Substitutional Zr (Zr_Au) in fcc gold (1 in 27) was studied in hybrid DFT (HSE06), where its mean density of states in a window of roughly ±0.4 eV centred on EF equals 0.316 states/eV per atom.

Within hybrid DFT (HSE06), substitutional Co on the Rh site (Co_Rh) in tetragonal RhZn₂Ga (P4/mmm) (1 in 8) is found to have a mean density of states in a window of roughly ±0.4 eV centred on EF of 0.323 states/eV per atom.

Within DFT (LDA), the (110) surface of Sc2RuNi (P4/mmm) (11.2 Å film) (remark: doubtful: it includes the strain energy of another functional's geometry) is found to have a surface energy γ of 2.17 J m-2.

A neutral Se vacancy (V_Se) (next to 1 Cd and 5 Sn) in tetragonal CdSn₄Se₅ (I4) (30-atom cell, from the pure elements) was studied in DFT-PBEsol, where its formation enthalpy equals 1.77 eV.

Er substituting for Sn (site 1 of 3) in Sn3Si5 (Pm) (1 in 12) was studied in DFT-PBEsol, where its lattice parameter a equals 5.904 Å, its b-axis length equals 4.093 Å, its lattice constant c equals 8.187 Å, its mean dopant-site bond length (CN = 4) equals 2.872 Å and its relative change in mean atomic volume equals -0.809 %.

Within DFT (r2SCAN), rhombohedral Sc₄AgZn₂In (R3̄m) is found to have a lattice parameter a of 4.830 Å and a lattice constant c of 23.65 Å.

Within DFT (LDA), a (101̄1) slab of rhombohedral Rh₃Al₄ (R3̄m) (10.7 Å film) (remark: doubtful: it includes the strain energy of another functional's geometry) is found to have a surface energy γ of 2.10 J m-2.

Substitutional vanadium on the Sc site (site 3 of 3) in triclinic Sc₅O₂ (P1̄) (1 in 20) was studied in BLYP (remark: doubtful: it includes the strain energy of another functional's geometry), where its energy of substitution equals 1.25 eV.